{"compound": "trigonal BaSrZn2Sn2", "space_group": "P-3m1, #164", "method": "r2SCAN", "lowest optical phonon frequency at Γ (imaginary shown as negative) [cm^-1]": 59.33}
{"compound": "CsYCdCl6", "space_group": "P312", "method": "r2SCAN", "crystallographic density Dx [g/cc]": 2.843, "mean nearest-neighbour distance [Å]": 2.741, "unit-cell parameter a [Å]": 6.895, "unit-cell edge length c [Å]": 7.760, "mean Cl-site bond distance (CN = 2) [Å]": 2.648}
{"compound": "rhombohedral FrBiBr6", "space_group": "R-3, #148", "system": "under biaxial strain of +1.5% in the (11-20) plane", "method": "mBEEF", "theoretical Eg^dir [eV]": 0.719}
{"compound": "hexagonal Ni3Ag2Bi", "space_group": "P-6m2, #187", "method": "PBEsol", "atomic volume [Å³/atom]": 16}
{"compound": "tetragonal Rb2TiBr4Cl2", "space_group": "I4/mmm, #139", "method": "LDA", "CBM effective mass [m_e]": 1.72}
{"compound": "monoclinic Ag3As11", "space_group": "Cm, #8", "method": "PET-OMat-S (machine-learned potential)", "remark": "without LO-TO splitting", "maximum zone-center phonon frequency (no LO-TO splitting) [cm^-1]": 256}
{"compound": "orthorhombic Pt2Au", "space_group": "Immm, #71", "method": "rMS-RPBEl", "remark": "doubtful: it includes the strain energy of another functional's geometry", "formation energy per atom [eV per atom]": 0.1}
{"compound": "tetragonal AgGa3", "space_group": "P4/mmm, #123", "method": "PET-OMAD-S (machine-learned potential)", "formation energy per atom [eV per atom]": 0.0}
{"compound": "tetragonal Ba2InO3F", "space_group": "P4/nmm, #129", "system": "under biaxial strain of -1% in the (001) plane", "method": "r2SCAN", "remark": "without LO-TO splitting", "maximum zone-center phonon frequency (no LO-TO splitting) [cm^-1]": 611}
{"compound": "rhombohedral CdIn2SiO6", "space_group": "R-3, #148", "method": "r2SCAN", "directional harmonic mean hole mass ⟨1/mh*⟩⁻¹ [m_e]": 1.585}
{"compound": "GaPTe2Se2", "space_group": "P1", "method": "PBEsol", "CBM effective mass [m_e]": 0.64}
{"compound": "orthorhombic K4SiGeSb4", "space_group": "I222, #23", "method": "SevenNet-0 (machine-learned potential)", "G_VRH [GPa]": 5.61, "Young's modulus (Voigt–Reuss–Hill average) [GPa]": 14.63, "Poisson's ratio (Hill)": 0.304, "vL (polycrystal) [km s⁻¹]": 2.483, "polycrystalline transverse sound velocity [km s⁻¹]": 1.317, "Debye temperature from elastic wave velocities [K]": 130.1}